Simulation summary

- K3VCl7 (Cm): HSE calculated energy band gap 2.2 eV
- Ag3AlF6 (P21/c): r²SCAN band-gap shift per unit pressure -21.9 meV/GPa, calculated hydrostatic deformation potential of the gap (dE_g/dlnV) 1.35 eV, calculated slope of the minimum direct gap vs. ln(V/V$_{0}$) 0.45 eV, bulk modulus under hydrostatic loading 61.5 GPa